r2SCAN+rVV10 run on W adatom on Cu(100) (remark: this method missed its lab check on metal adatoms; functionals disagree on its spin) finished: adsorption energy from the free atom (negative if bound) = -3.526 eV
r2SCAN+rVV10 run on single adatom of Ru on Mo(110) with one quarter of its top-layer sites taken by Co (remark: this method missed its lab check on metal adatoms; the added element's arrangement is assumed) finished: adsorption energy from the free atom (negative if bound) = -6.119 eV
r2SCAN+rVV10 run on Rh/Ru(0001) (single adatom, 1 ML H in fcc hollows) (remark: this method missed its lab check on metal adatoms) finished: adsorption energy from the free atom (negative if bound) = -4.001 eV
DFT (PBEsol) run on single adatom of Cu on W(110) with one quarter of its top-layer sites taken by Al (remark: the same calculation in r2SCAN+rVV10 missed its lab check on metal adatoms; the added element's arrangement is assumed) finished: adsorption energy from the free atom (negative if bound) = -3.870 eV